Compound; Symmetry; Functional; Result
triclinic Ag3SF; P-1; HSE06; theoretical minimum direct band gap 0.89 eV
tetragonal potassium gold tantalum oxide (K2AuTaO4); P4/mmm; r²SCAN; "shear modulus G 54 GPa; elastic modulus (E) 142 GPa"